formula, space group, case, theory, remark, result
SrBi2O4, I41, -, DFT-r2SCAN, signs depend on the cell's orientation, ionic contribution to the electro-optic coefficient r33 -6.27 pm/V; ionic contribution to the electro-optic coefficient r41 2.30 pm/V; ionic contribution to the electro-optic coefficient r51 -2.01 pm/V; ionic contribution to the electro-optic coefficient r13 -0.82 pm/V
cubic ZnAlCr4S8, F-43m, at 600 K, DFT-r2SCAN, -, median mean free path of heat-carrying phonons 65 nm; median group velocity of heat-carrying phonons 3.4 km s⁻¹; median τph (heat carriers) 17 ps
monoclinic Ca2TiSn2O8, C2/m, -, DFT-r2SCAN, -, Ca RMS displacement per axis at 0 K 0.047 Å; Ti RMS displacement per axis at 0 K 0.042 Å; Sn RMS displacement per axis at 0 K 0.032 Å; O RMS displacement per axis at 0 K 0.055 Å
hexagonal Tb3WO6(BO3), P6_3, at 600 K, DFT-r2SCAN, -, phonon frequency at which cumulative κ_lat reaches 50% of the total 48 cm⁻¹; phonon frequency at which cumulative κ_lat reaches 90% of the total 216 cm⁻¹